orthorhombic strontium stannate [Pnma, orthorhombic] / DFT (r2SCAN) / maximum directional lattice thermal conductivity at 300 K from the Boltzmann transport equation with r2SCAN 5.02 W/m-K
stannite Cu$_2$CdSiTe$_4$ [I-42m, tetragonal] / r2SCAN+rVV10 / maximum directional lattice thermal conductivity at 300 K from the Boltzmann transport equation with r2SCAN 5.37 W/m-K
Cu$_2$BeSnTe$_4$ [I-4, tetragonal] / DFT (r2SCAN) / maximum directional lattice thermal conductivity at 300 K from the Boltzmann transport equation with r2SCAN 8.71 W/m-K
ordered Ga$_{0.5}$Al$_{0.5}$P [P-4m2, tetragonal] / DFT (r2SCAN) / maximum directional lattice thermal conductivity at 300 K from the Boltzmann transport equation with r2SCAN 57.24 W/m-K
Cd$_3$BeTe$_4$ [I-42m, tetragonal], temperature: 300 / DFT (r2SCAN) / maximum directional lattice thermal conductivity at 300 K from the Boltzmann transport equation with r2SCAN 4.55 W/m-K / average lattice thermal conductivity κ$_L$ at 300 K without isotope scattering (Boltzmann transport equation, r2SCAN) 4.38 W/m-K / τ$_{4ph}$⁻¹/τ$_{tot}$⁻¹ for heat-carrying modes (r2SCAN-BTE, T = 300 K) 20.4 % / mean free path above which phonons carry half of the heat at 300 K (Boltzmann transport, r²SCAN) 104.5 nm / lattice thermal conductivity κ$_a$ at 300 K from r2SCAN BTE calculations 4.55 W/m-K / lattice thermal cond. κ$_{latt}$ ∥ b (T = 300 K, r2SCAN, Boltzmann eq.) 4.55 W/m-K
DyPaO4 [I41/amd], temperature: 300 / DFT (r2SCAN) / maximum directional lattice thermal conductivity at 300 K from the Boltzmann transport equation with r2SCAN 10.07 W/m-K / average lattice thermal conductivity κ$_L$ at 300 K without isotope scattering (Boltzmann transport equation, r2SCAN) 9.94 W/m-K / Γ$_{4ph}$/Γ$_{total}$ of heat-carrying phonons (r2SCAN, 300 K) 3.6 % / mean free path above which phonons carry half of the heat at 300 K (Boltzmann transport, r²SCAN) 19.7 nm / lattice thermal conductivity κ$_a$ at 300 K from r2SCAN BTE calculations 9.86 W/m-K / lattice thermal cond. κ$_{latt}$ ∥ b (T = 300 K, r2SCAN, Boltzmann eq.) 9.86 W/m-K
Zr$_2$N$_2$S [P6$_3$/mmc, hexagonal] / r2SCAN+rVV10 / maximum directional lattice thermal conductivity at 300 K from the Boltzmann transport equation with r2SCAN 24.42 W/m-K
PbBi$_2$Se$_4$ [R-3m, rhombohedral] / r2SCAN+rVV10 / maximum directional lattice thermal conductivity at 300 K from the Boltzmann transport equation with r2SCAN 1.72 W/m-K
PdSi$_{64}$ [P-43m, cubic] / DFT (r2SCAN) / maximum directional lattice thermal conductivity at 300 K from the Boltzmann transport equation with r2SCAN 7.67 W/m-K / relative increase in r²SCAN κ$_{lat}$ at T = 300 K on removing phonon-isotope scattering 2.1 %
LiHfON [I4$_1$md, tetragonal], temperature: 300, grain: 20 / DFT (r2SCAN) / maximum directional lattice thermal conductivity at 300 K from the Boltzmann transport equation with r2SCAN 11.10 W/m-K / average lattice thermal conductivity κ$_L$ at 300 K without isotope scattering (Boltzmann transport equation, r2SCAN) 10.61 W/m-K / τ$_{4ph}$⁻¹/τ$_{tot}$⁻¹ for heat-carrying modes (r2SCAN-BTE, T = 300 K) 17.9 % / mean free path above which phonons carry half of the heat at 300 K (Boltzmann transport, r²SCAN) 310.1 nm / lattice thermal conductivity κ$_a$ at 300 K from r2SCAN BTE calculations 11.10 W/m-K / lattice thermal cond. κ$_{latt}$ ∥ b (T = 300 K, r2SCAN, Boltzmann eq.) 11.10 W/m-K
sulvanite copper tantalum telluride / DFT (r2SCAN) / maximum directional lattice thermal conductivity at 300 K from the Boltzmann transport equation with r2SCAN 4.38 W/m-K
Ag2ZnGeTe4 [I-4] / r2SCAN+rVV10 / maximum directional lattice thermal conductivity at 300 K from the Boltzmann transport equation with r2SCAN 1.24 W/m-K / relative increase in κ$_{ph}$ at T = 300 K with all elements monoisotopic (r²SCAN including dispersion forces) 0.64 %
Pr$_2$MgGeO$_6$ [P2$_1$/c, monoclinic], temperature: 300, grain: 20 / DFT (r2SCAN) / maximum directional lattice thermal conductivity at 300 K from the Boltzmann transport equation with r2SCAN 6.66 W/m-K / average lattice thermal conductivity κ$_L$ at 300 K without isotope scattering (Boltzmann transport equation, r2SCAN) 5.68 W/m-K / τ$_{4ph}$⁻¹/τ$_{tot}$⁻¹ for heat-carrying modes (r2SCAN-BTE, T = 300 K) 6.0 % / mean free path above which phonons carry half of the heat at 300 K (Boltzmann transport, r²SCAN) 75.9 nm / lattice thermal conductivity κ$_a$ at 300 K from r2SCAN BTE calculations 6.63 W/m-K / lattice thermal cond. κ$_{latt}$ ∥ b (T = 300 K, r2SCAN, Boltzmann eq.) 4.96 W/m-K
LaInO [P4/nmm, tetragonal], temperature: 300 / DFT (r2SCAN) (remark: without scattering by electrons; metallic, and in good metals electrons carry most of the heat; the lattice part leaves out scattering by electrons, so may be too high) / maximum directional lattice thermal conductivity at 300 K from the Boltzmann transport equation with r2SCAN 2.90 W/m-K / average lattice thermal conductivity κ$_L$ at 300 K without isotope scattering (Boltzmann transport equation, r2SCAN) 2.26 W/m-K / lattice thermal conductivity κ$_a$ at 300 K from r2SCAN BTE calculations 2.90 W/m-K / lattice thermal cond. κ$_{latt}$ ∥ b (T = 300 K, r2SCAN, Boltzmann eq.) 2.90 W/m-K / lattice thermal conductivity along [001] at 300 K obtained by solving the BTE with r2SCAN force constants 0.97 W/m-K
CdZnS2 [P-4m2] / DFT (r2SCAN) / maximum directional lattice thermal conductivity at 300 K from the Boltzmann transport equation with r2SCAN 14.39 W/m-K
MgZnSnO$_4$ [P4$_1$22, tetragonal], temperature: 300, grain: 20 / DFT (r2SCAN) / maximum directional lattice thermal conductivity at 300 K from the Boltzmann transport equation with r2SCAN 16.01 W/m-K / average lattice thermal conductivity κ$_L$ at 300 K without isotope scattering (Boltzmann transport equation, r2SCAN) 15.21 W/m-K / τ$_{4ph}$⁻¹/τ$_{tot}$⁻¹ for heat-carrying modes (r2SCAN-BTE, T = 300 K) 3.0 % / mean free path above which phonons carry half of the heat at 300 K (Boltzmann transport, r²SCAN) 174.8 nm / lattice thermal conductivity κ$_a$ at 300 K from r2SCAN BTE calculations 14.31 W/m-K / lattice thermal cond. κ$_{latt}$ ∥ b (T = 300 K, r2SCAN, Boltzmann eq.) 14.31 W/m-K
La$_3$YO$_6$ [Ia-3, cubic], temperature: 300 / DFT (r2SCAN) / maximum directional lattice thermal conductivity at 300 K from the Boltzmann transport equation with r2SCAN 6.44 W/m-K / average lattice thermal conductivity κ$_L$ at 300 K without isotope scattering (Boltzmann transport equation, r2SCAN) 6.44 W/m-K / τ$_{4ph}$⁻¹/τ$_{tot}$⁻¹ for heat-carrying modes (r2SCAN-BTE, T = 300 K) 2.5 % / mean free path above which phonons carry half of the heat at 300 K (Boltzmann transport, r²SCAN) 87.3 nm / lattice thermal conductivity κ$_a$ at 300 K from r2SCAN BTE calculations 6.44 W/m-K / lattice thermal cond. κ$_{latt}$ ∥ b (T = 300 K, r2SCAN, Boltzmann eq.) 6.44 W/m-K
Mg4Nb2O9 [P-3c1] / r2SCAN+rVV10 / maximum directional lattice thermal conductivity at 300 K from the Boltzmann transport equation with r2SCAN 8.47 W/m-K
Ag$_2$BeGeS$_4$ [I-4, tetragonal] / r2SCAN+rVV10 / maximum directional lattice thermal conductivity at 300 K from the Boltzmann transport equation with r2SCAN 1.14 W/m-K
CsNdHgSe$_3$ [Cmcm, orthorhombic] / DFT (r2SCAN) / maximum directional lattice thermal conductivity at 300 K from the Boltzmann transport equation with r2SCAN 1.07 W/m-K
Cu$_2$In$_2$SiS$_6$ [C2, monoclinic], temperature: 300 / DFT (r2SCAN) / maximum directional lattice thermal conductivity at 300 K from the Boltzmann transport equation with r2SCAN 6.58 W/m-K / average lattice thermal conductivity κ$_L$ at 300 K without isotope scattering (Boltzmann transport equation, r2SCAN) 6.10 W/m-K / τ$_{4ph}$⁻¹/τ$_{tot}$⁻¹ for heat-carrying modes (r2SCAN-BTE, T = 300 K) 12.8 % / mean free path above which phonons carry half of the heat at 300 K (Boltzmann transport, r²SCAN) 178.2 nm / lattice thermal conductivity κ$_a$ at 300 K from r2SCAN BTE calculations 5.88 W/m-K / lattice thermal cond. κ$_{latt}$ ∥ b (T = 300 K, r2SCAN, Boltzmann eq.) 5.84 W/m-K
magnesium indium telluride (MgIn$_2$Te$_4$) [I-4, tetragonal] / r2SCAN+rVV10 / maximum directional lattice thermal conductivity at 300 K from the Boltzmann transport equation with r2SCAN 3.17 W/m-K
InGeSe3 [R-3], temperature: 300 / r2SCAN+rVV10 / maximum directional lattice thermal conductivity at 300 K from the Boltzmann transport equation with r2SCAN 4.65 W/m-K / average lattice thermal conductivity κ$_L$ at 300 K without isotope scattering (Boltzmann transport equation, r2SCAN) 3.54 W/m-K / τ$_{4ph}$⁻¹/τ$_{tot}$⁻¹ for heat-carrying modes (r2SCAN-BTE, T = 300 K) 6.2 % / mean free path above which phonons carry half of the heat at 300 K (Boltzmann transport, r²SCAN) 48.4 nm / lattice thermal conductivity κ$_a$ at 300 K from r2SCAN BTE calculations 4.65 W/m-K / lattice thermal cond. κ$_{latt}$ ∥ b (T = 300 K, r2SCAN, Boltzmann eq.) 4.65 W/m-K
Ho3GaS6 [Cmc21] / DFT (r2SCAN) / maximum directional lattice thermal conductivity at 300 K from the Boltzmann transport equation with r2SCAN 3.70 W/m-K